* tetragonal Zr₃GeO₈ (space group No. 121), uniaxially strained by +0.8% along [001]: hybrid DFT (HSE06) average strain perpendicular to the loading direction -0.154 %